## W₅Ti₂ [Fmmm], biaxially strained by -0.75% in the (001) plane
DFT (PBEsol) results
density of electronic states g(E) within roughly 0.2 eV on either side of the Fermi level: 0.887 states/eV per atom
E_strain: 2.559 meV atom⁻¹
⟨σ_∥⟩ (tension positive): -3.365 GPa

## In₂CO [R3̄m], biaxially strained by +0.8% in the (0001) plane
r2SCAN meta-GGA results
density of electronic states g(E) within roughly 0.2 eV on either side of the Fermi level: 0.096 states/eV per atom
E_strain: 1.453 meV atom⁻¹
⟨σ_∥⟩ (tension positive): 2.127 GPa

## Ni₂CoFe [Pmm2]
MS2 results
density of electronic states g(E) within roughly 0.2 eV on either side of the Fermi level: 0.404 states/eV per atom
spin polarisation of the electronic states near the Fermi level: -26.51 %
maximum local spin moment: 2.935 Bohr magnetons

## TaBiSe₄ [C2/m]
HSE06+D3(BJ) results
density of electronic states g(E) within roughly 0.2 eV on either side of the Fermi level: 0.068 states/eV per atom

## MoNb₃C₄ [I4/mmm]
HSE06 hybrid DFT results
density of electronic states g(E) within roughly 0.2 eV on either side of the Fermi level: 0.343 states/eV per atom
arithmetic mean of the Voigt and Reuss shear moduli: 217.2 GPa
VRH-averaged elastic modulus E: 537.2 GPa
C11: 690.2 GPa
C12: 185.8 GPa
C13: 146.1 GPa

## ZrCoNiZn [F222], -1.5% biaxial strain in the (110) plane
r2SCAN meta-GGA results
density of electronic states g(E) within roughly 0.2 eV on either side of the Fermi level: 0.610 states/eV per atom
Fermi-surface average of v_F: 3.454 10⁵ m/s
E_strain: 4.389 meV atom⁻¹
⟨σ_∥⟩ (tension positive): -2.804 GPa

## Pt2Si3 [P63/mmc], +1% uniaxial strain along [11-20]
OFR2 results
density of electronic states g(E) within roughly 0.2 eV on either side of the Fermi level: 0.286 states/eV per atom

## Pd₃Sc₂Y [P4/mmm], 10 GPa
mTASK results
density of electronic states g(E) within roughly 0.2 eV on either side of the Fermi level: 0.510 states/eV per atom

## CuCeO₃ [R3̄c]
DFT (PBEsol) results
density of electronic states g(E) within roughly 0.2 eV on either side of the Fermi level: 0.575 states/eV per atom

## Ni3In4Sn [P4mm]
rev-vdW-DF2 results
remark: doubtful
density of electronic states g(E) within roughly 0.2 eV on either side of the Fermi level: 0.434 states/eV per atom

## Al₅N₃PBi [R3m]
HSE06 hybrid DFT results
density of electronic states g(E) within roughly 0.2 eV on either side of the Fermi level: 0.115 states/eV per atom

## Cu3Ti-type SnCu₃, shear strain of +1.5% between the [010] and [100] directions
DFT-LDA results
density of electronic states g(E) within roughly 0.2 eV on either side of the Fermi level: 0.264 states/eV per atom

## Sr3Al2SnGe [Imm2]
DFT (PBEsol) results
density of electronic states g(E) within roughly 0.2 eV on either side of the Fermi level: 0.303 states/eV per atom

## B2 AlIr [Pm3̄m], biaxially strained by +0.75% in the (111) plane
DFT (PBEsol) results
remark: doubtful
density of electronic states g(E) within roughly 0.2 eV on either side of the Fermi level: 0.333 states/eV per atom
Fermi-surface average of v_F: 3.933 10⁵ m/s

## Ga₅CoHf [P4/mmm]
BEEF-vdW results
density of electronic states g(E) within roughly 0.2 eV on either side of the Fermi level: 0.379 states/eV per atom

## NdAs2O4Cl [P4/mmm]
DFT (PBEsol) results
remark: doubtful: the average over energy may be far from the value at the Fermi level itself, and can even change the other way
density of electronic states g(E) within roughly 0.2 eV on either side of the Fermi level: 0.751 states/eV per atom

## CdIr₇ [Fm3̄m], constrained to the Ir₇Ga lattice
DFT (PBEsol) results
remark: doubtful
density of electronic states g(E) within roughly 0.2 eV on either side of the Fermi level: 0.755 states/eV per atom

## SnNi₆Cr [P4/mmm], under uniaxial strain of -1% in the [001] direction
DFT-LDA results
density of electronic states g(E) within roughly 0.2 eV on either side of the Fermi level: 0.948 states/eV per atom
spin polarisation of the electronic states near the Fermi level: 62.01 %
maximum local spin moment: 1.442 Bohr magnetons

## Co₂BaH₆ [P6/mmm]
rSCAN results
density of electronic states g(E) within roughly 0.2 eV on either side of the Fermi level: 0.285 states/eV per atom
spin polarisation of the electronic states near the Fermi level: -64.15 %
maximum local spin moment: 1.203 Bohr magnetons

## Ru9Al [P-6m2], on the lattice of Ru9Co
N12 results
density of electronic states g(E) within roughly 0.2 eV on either side of the Fermi level: 0.788 states/eV per atom

## MnP-type molybdenum monoarsenide
DFT-LDA results
density of electronic states g(E) within roughly 0.2 eV on either side of the Fermi level: 0.599 states/eV per atom

## CuTaTe₂ [P2₁/m]
OFR2 results
density of electronic states g(E) within roughly 0.2 eV on either side of the Fermi level: 0.302 states/eV per atom

## PdCoSi [P4/nmm], constrained to the PdPtSi lattice
MS-B86bl results
density of electronic states g(E) within roughly 0.2 eV on either side of the Fermi level: 0.573 states/eV per atom

## Co₅MoTaW [Cm]
HSE06 hybrid DFT results
density of electronic states g(E) within roughly 0.2 eV on either side of the Fermi level: 0.481 states/eV per atom

## Ti₃Fe₄Si [Im3̄m]
mBEEF results
density of electronic states g(E) within roughly 0.2 eV on either side of the Fermi level: 0.094 states/eV per atom

## CrPt4AuP [P4/mmm], on the lattice of CrPt4CoP
AM05 results
density of electronic states g(E) within roughly 0.2 eV on either side of the Fermi level: 0.691 states/eV per atom
spin polarisation of the electronic states near the Fermi level: 66.33 %
maximum local spin moment: 3.133 Bohr magnetons

## In2B2As3Sb [Fmm2]
TPSS results
density of electronic states g(E) within roughly 0.2 eV on either side of the Fermi level: 0.071 states/eV per atom

## CdNbI₄ [C2/m]
HLE17 results
density of electronic states g(E) within roughly 0.2 eV on either side of the Fermi level: 0.924 states/eV per atom

## GaCo₂PtSc₄ [R3̄m]
DFT (PBEsol) results
density of electronic states g(E) within roughly 0.2 eV on either side of the Fermi level: 0.506 states/eV per atom
spin polarisation of the electronic states near the Fermi level: 11.51 %
arithmetic mean of the Voigt and Reuss shear moduli: 50.51 GPa
VRH-averaged elastic modulus E: 132.7 GPa
C11: 192.2 GPa
C12: 87.05 GPa

## GaCo₂Sc [Cmcm], constrained to the ScPt₂Ga lattice
HSE12s results
density of electronic states g(E) within roughly 0.2 eV on either side of the Fermi level: 0.423 states/eV per atom
spin polarisation of the electronic states near the Fermi level: -6.40 %
maximum local spin moment: 1.951 Bohr magnetons

## PbHgCu₂Se₂Te₂ [C2], under uniaxial strain of -2% in the [001] direction
HSE06 hybrid DFT results
density of electronic states g(E) within roughly 0.2 eV on either side of the Fermi level: 0.084 states/eV per atom

## AuScCd [P6̄2m]
HSE06 hybrid DFT results
density of electronic states g(E) within roughly 0.2 eV on either side of the Fermi level: 0.579 states/eV per atom